{"compound": "NaLi3Zn4F12", "space_group": "Im-3, no. 204", "method": "r²SCAN", "principal EFG component Vzz at the Na site [×10²¹ V/m²]": 0.00, "principal EFG component Vzz at the Li site [×10²¹ V/m²]": 0.31, "asymmetry parameter η of the Li EFG tensor": 0.13, "magnitude of the Li quadrupole coupling constant [MHz]": 0.303, "highest pure quadrupole resonance frequency of lithium [MHz]": 0.152, "principal EFG component Vzz at the Zn site [×10²¹ V/m²]": 0.26}